Simulation summary

When Rh$_{4}$La$_{2}$Ge$_{3}$Si (P$\bar{4}$m2) is calculated with HSE, the density of states N(E) averaged over approximately E$_{F}$ ± 0.4 eV is 0.462 states/eV per atom.
When an iridium atom occupying a platinum lattice site (Ir$_\text{Pt}$) (next to 8 Pt and 4 W) in intermetallic WPt$_{6}$Ni (P4/mmm) (1-in-24 replacement) is calculated with r²SCAN, the density of states N(E) averaged over approximately E$_{F}$ ± 0.4 eV is 0.801 states/eV per atom, the near-E$_{F}$ spin polarization is -25.99 %, the net spin magnetic moment per cell is 5.785 Bohr magnetons and the highest spin magnetic moment among all atomic sites is 1.010 Bohr magnetons.
When NbV4B6 (Cmmm) is calculated with HSE, the density of states N(E) averaged over approximately E$_{F}$ ± 0.4 eV is 0.268 states/eV per atom.
When a neutral Sr vacancy (site 1 of 2) in Sr3HfNb2O9 (P4/mmm) (30-atom cell) is calculated with AM05, the density of states N(E) averaged over approximately E$_{F}$ ± 0.4 eV is 0.178 states/eV per atom.
We ran r²SCAN on intermetallic NiCu$_{2}$Al$_{2}$ (R3m) and found that its density of states N(E) averaged over approximately E$_{F}$ ± 0.4 eV is 0.475 states/eV per atom.
When Zn substituting for Fe (site 2 of 2) in MnFe6Ge (P-6m2) (1 in 18) is calculated with MS-B86bl, the density of states N(E) averaged over approximately E$_{F}$ ± 0.4 eV is 1.129 states/eV per atom, the near-E$_{F}$ spin polarization is -5.29 %, the net spin magnetic moment per cell is 42.33 Bohr magnetons and the highest spin magnetic moment among all atomic sites is 2.341 Bohr magnetons.
When intermetallic VMoPt$_{12}$Pd$_{2}$ (I4/mmm) is calculated with HSE12s, the density of states N(E) averaged over approximately E$_{F}$ ± 0.4 eV is 0.729 states/eV per atom and the excess enthalpy over a mechanical mixture of P4/mmm VPt$_{6}$Pd and P4/mmm MoPt$_{6}$Pd is 0.777 meV atom⁻¹.
When 3R-NbS$_{2}$ (R3m) is calculated with r2SCAN+rVV10, the density of states N(E) averaged over approximately E$_{F}$ ± 0.4 eV is 0.698 states/eV per atom.
We ran optB88-vdW on Sc3Ru2Au (P4/mmm) and found that its density of states N(E) averaged over approximately E$_{F}$ ± 0.4 eV is 0.446 states/eV per atom.
When Hf$_{2}$Nb$_{16}$C$_{15}$ (hafnium niobium carbide) (P1) (two solute atoms near each other) is calculated with HSE12, the density of states N(E) averaged over approximately E$_{F}$ ± 0.4 eV is 0.240 states/eV per atom.
When the neutral oxygen interstitial (O$_\text{i}$) in Ti$_{3}$PtSe$_{6}$ (titanium platinum selenide) (R$\bar{3}$) (30 atoms/cell) is calculated with vdW-DF2 (remark: doubtful: the average over energy may be far from the value at the Fermi level itself, and can even change the other way), the density of states N(E) averaged over approximately E$_{F}$ ± 0.4 eV is 0.555 states/eV per atom.
When Sn$_{6}$Zr$_{2}$S$_{11}$BrTe$_{4}$ (Cm) is calculated with SCAN+rVV10, the density of states N(E) averaged over approximately E$_{F}$ ± 0.4 eV is 0.224 states/eV per atom.
When the neutral oxygen interstitial (O$_\text{i}$) in intermetallic YScAuAg (F$\bar{4}$3m) (32 atoms/cell) is calculated with r²SCAN, the density of states N(E) averaged over approximately E$_{F}$ ± 0.4 eV is 0.647 states/eV per atom.
We ran HISS on intermetallic Ca$_{3}$La$_{3}$Sn$_{4}$ (Amm2) and found that its density of states N(E) averaged over approximately E$_{F}$ ± 0.4 eV is 0.434 states/eV per atom.
When an iron atom occupying an iridium lattice site (Fe$_\text{Ir}$) (site 1 of 3) in La$_{2}$Ir$_{4}$RhGe$_{3}$ (lanthanum iridium rhodium germanide) (C222) (1-in-12 replacement) is calculated with HSEsol, the density of states N(E) averaged over approximately E$_{F}$ ± 0.4 eV is 0.413 states/eV per atom.
When intermetallic Au$_{4}$Ga$_{3}$Sn$_{3}$ (P3m1) is calculated with vdW-DF2 (remark: doubtful), the density of states N(E) averaged over approximately E$_{F}$ ± 0.4 eV is 0.366 states/eV per atom.